Computed values

double perovskite NaLa2TaO6, +1% uniaxial strain parallel to [100]
functional: HISS
computed Eg (direct): 6.657 eV

AlInTeS5 (P1, no. 1)
functional: DD-RSH-CAM+SOC
computed Eg (direct): 2.800 eV

Rb2AuCl (Fm-3m), on the lattice of Cs2AuCl
functional: rSCAN
computed Eg (direct): 3.626 eV

Li2CdGeSe2S2 (P1, no. 1)
functional: hybrid DFT (HSE06)
computed Eg (direct): 3.189 eV